Simulation summary

crystal, case, method, remark, avg. Ti polar shift ∥ a [Å], average polar shift of Ti in the b direction [Å], avg. Ti polar shift ∥ c [Å]
"SrTiO₃ (perovskite, 8 f.u. cell, 6 Zr in place of Ti)", "one quasi-random cell, stress-free, space group P21, pseudocubic axes a ≤ b ≤ c", PBEsol, not checked against measurements; omits the quantum motion that keeps real SrTiO3 non-polar; includes local shifts around the defects, 0.000, 0.000, 0.142